Calculations on Hf on Al's site next to a vacancy of Al in α-Al2O3 (R-3c) (charge +2, spin 2, about C1 symmetry) with DD-PBE0 on HSE06 geometries (remark: the ground state is unsure) yield a total aluminum spin population of -0.07 electrons, a total hafnium spin population of 0.00 electrons and a total oxygen spin population of 4.07 electrons.
With RPBE on r2SCAN geometries, we obtain for substitutional Pt on the Ta site in amorphous Ir45Ta55 (averaged over the different sites) (remark: not checked against measurements; a learned potential made the glass; only 2 sites gave a value) a substitution energy relative to bulk Pt and bulk Ta of -0.44 eV.
With ωB97M-V/C-PCM//B3LYP-D4, we obtain for the aqueous cleavage of the Si-N bond of SiF3-NHSi(CH3)3 (a cluster model of SiCN) by acid hydrolysis with H3O⁺ (3 further explicit waters, etchant at 1 mol/L, associative path) (remark: this method missed its lab check; probably too high, as the hydronium must stay beside the bond; ωB97M-V's Si-N barriers are far below those from measured etch rates) a Gibbs free energy barrier at 25 °C (largest rise from the reactants or any preceding minimum, including off-path minima) of 65.7 kJ/mol and a log10(k_Eyring/s⁻¹) per bond at 25 °C with 1 mol/L etchant of 1.3.
With HSE06 at r2SCAN's lattice, we obtain for an O_P-P_In pair in ZB indium phosphide (charge +3, C3v symmetry, local vibrational mode: the highest of 5 found about its light atoms, mainly a stretch of P-O) a harmonic frequency calculated in the 64-atom host supercell with one k-point of 1112 cm⁻¹.
With r2SCAN, we obtain for interstitial B at the coincidence interface of B20 CoSi(001) with Ta-terminated WC-type TaN(0001) (solute coverage 1 atom per 1.54 nm², 8:21 coincidence cell, 0° rotation, TaN strained -0.5% and -1.5%) (remark: this method missed its lab check; an idealized interface, with no sites tried inside the TaN; r2SCAN probably overstates its magnetism; the host has moments that may be an artifact; the interface was relaxed in a higher electronic state; the conductor would break within itself first) a Δ(2γ_int) per solute atom in the Rice-Wang model, solute on the CoSi fracture surface (negative = embrittling) of 0.69 eV and an areal change in work of separation caused by the solute (negative if embrittling), solute on the CoSi fracture surface of 0.07 J/m2.
With LAK on r2SCAN geometries, we obtain for a Ga atom (bonded to 4 O; 3.53 Å from the defect) at interstitial H (charge +1; as a hydroxyl; nearest metals In at 2.7 Å, In at 2.8 Å, Zn at 2.8 Å, Zn at 2.8 Å and Ga at 3.1 Å) in amorphous mixed oxide of indium, gallium and zinc in the atomic proportions 2:1:3 (remark: such values missed their lab check; a learned potential made the glass; includes a lasting rearrangement of the glass) a ⁷¹Ga C_Q of 15.8 MHz.
With binary-encounter-Bethe (BEB) theory on G0W0 levels//ωB97X-D3(BJ), we obtain for gaseous SiMe2(tBu) (name: (tert-butyl)dimethylsilicon) (remark: not checked against measurements) an ionization rate constant Kiz for Maxwellian electrons at Te = 2 eV of 8.2e-16 m³/s, an ionization rate constant Kiz for Maxwellian electrons at Te = 3 eV of 5.5e-15 m³/s, an ionization rate constant Kiz for Maxwellian electrons at Te = 5 eV of 3.3e-14 m³/s and an ionization rate constant Kiz for Maxwellian electrons at Te = 10 eV of 1.6e-13 m³/s.
Calculations on amorphous Ta36Ti54N10 (melt-quenched) with PBEsol (remark: a learned potential made the glass) yield a typical nearest N–N distance of 3.29 angstrom, a typical distance from N to its nearest Ta neighbor of 2.12 angstrom, a typical distance from N to its nearest Ti neighbor of 2.02 angstrom, a typical nearest Ta–Ta distance of 2.74 angstrom, a typical distance from Ta to its nearest Ti neighbor of 2.72 angstrom and a typical nearest Ti–Ti distance of 2.66 angstrom.